Simulation summary

Crystal & System & Theory & ΔZPE of reaction (separated reactants → product) [eV] \\
\hline
Si(100)-(2×1), with one F on each dimer atom & etch step H(g) → H (on its neighbour Si), with the surface's Si-Si parted (the first reaction of H• near the Si-Si back bond of (*Si)2(*SiF)SiF), 1.18 nm² cell & r2SCAN+rVV10 & 0.18 \\